crystal  space group  system  functional  ionisation energy [eV]
tetragonal GaAl2AsSb2(1 0 0) surface  I-4m2  4.2 Å thick layer  HISS  5.6